{"formula": "rhombohedral AlGeSe", "sg": "No. 166", "xc": "HSE06", "calculated direct band gap [eV]": 1.45}
{"formula": "chalcopyrite ZnSiP2", "sg": "I-42d", "xc": "HSE06", "calculated direct band gap [eV]": 1.98, "experiment": "smallest direct gap 2.96 eV (298 K)"}
{"formula": "orthorhombic Bi3AlO6", "sg": "No. 36", "xc": "HSE06", "calculated direct band gap [eV]": 4.02, "calculated E_g^SOC [eV]": 3.13}
{"formula": "Cs2HgTe", "sg": "Fm-3m", "xc": "HSE06", "calculated direct band gap [eV]": 2.65, "calculated E_g^SOC [eV]": 2.20}
{"formula": "trigonal In2TeO6", "sg": "No. 150", "xc": "r2SCAN+rVV10", "calculated direct band gap [eV]": 2.11}
{"formula": "CuBe2GaTe4", "sg": "I-42m", "xc": "HSE06+D3", "calculated direct band gap [eV]": 2.35, "calculated E_g^SOC [eV]": 1.26, "ρ_calc [g/cm3]": 5.80, "energy relative to competing phases [meV/atom]": 19}
{"formula": "orthorhombic Ba2SrO3", "sg": "No. 71", "xc": "r2SCAN0", "calculated direct band gap [eV]": 4.49, "ρ_calc [g/cm3]": 5.78, "energy relative to competing phases [meV/atom]": 22}
{"formula": "monoclinic Cs3BP2", "sg": "No. 15", "xc": "HSE06+D3", "calculated direct band gap [eV]": 2.58, "calculated E_g^SOC [eV]": 2.53, "ρ_calc [g/cm3]": 3.78, "energy relative to competing phases [meV/atom]": -83, "experiment": "Cs3BP2 (phase not stated): density 3.548 g/cm³ (single crystal, calculated from X-ray cell)"}
{"formula": "Y2ZrO5", "sg": "Pnma", "xc": "HSE06", "calculated direct band gap [eV]": 4.70}
{"formula": "tetragonal Li2MgF4", "sg": "No. 91", "xc": "HSE06", "calculated direct band gap [eV]": 10.12}
{"formula": "monoclinic Cd2Ge2As3P", "sg": "No. 5", "xc": "r2SCAN", "calculated direct band gap [eV]": 0.38}
{"formula": "triclinic Ba12NiRu3O28", "sg": "No. 1", "xc": "HSE06", "calculated direct band gap [eV]": 0.26}
{"formula": "orthorhombic LaPS", "sg": "No. 62", "xc": "HSE06", "calculated direct band gap [eV]": 1.28}
{"formula": "La2Si3O9", "sg": "P63/m", "xc": "HSE06", "calculated direct band gap [eV]": 6.26}
{"formula": "Bi2SnTe4", "sg": "R-3m", "xc": "HSE06", "calculated direct band gap [eV]": 0.80}
{"formula": "monoclinic Zn3Te2Se", "sg": "No. 9", "xc": "HSE06", "calculated direct band gap [eV]": 2.22}
{"formula": "tetragonal Li2MgGeTe4", "sg": "No. 82", "xc": "HSE06+D3", "calculated direct band gap [eV]": 2.20, "calculated E_g^SOC [eV]": 1.57, "ρ_calc [g/cm3]": 4.43, "energy relative to competing phases [meV/atom]": 68}
{"formula": "cubic Li2CuSb", "sg": "No. 216", "xc": "HSE06", "calculated direct band gap [eV]": 1.93, "calculated E_g^SOC [eV]": 0.75}
{"formula": "tetragonal Mg2GaPN4", "sg": "No. 82", "xc": "HSE06", "calculated direct band gap [eV]": 5.32, "ρ_calc [g/cm3]": 3.90, "energy relative to competing phases [meV/atom]": 27}
{"formula": "hexagonal YTa7O19", "sg": "No. 188", "xc": "HSE06", "calculated direct band gap [eV]": 4.87, "ρ_calc [g/cm3]": 8.32, "energy relative to competing phases [meV/atom]": -4}
{"formula": "Rb2SrZn2O4", "sg": "C2/m", "xc": "HSE06", "calculated direct band gap [eV]": 3.52, "calculated E_g^SOC [eV]": 3.44}
{"formula": "scheelite SrWO4", "sg": "I41/a", "xc": "HSE06", "calculated direct band gap [eV]": 6.04, "calculated E_g^SOC [eV]": 6.00}
{"formula": "rhombohedral CdAlBiTe", "sg": "No. 160", "xc": "HSE06", "calculated direct band gap [eV]": 0.65, "calculated E_g^SOC [eV]": 0.09}
{"formula": "rhombohedral Ge4Sb2Te7", "sg": "No. 166", "xc": "HSE06", "calculated direct band gap [eV]": 0.59, "calculated E_g^SOC [eV]": 0.32}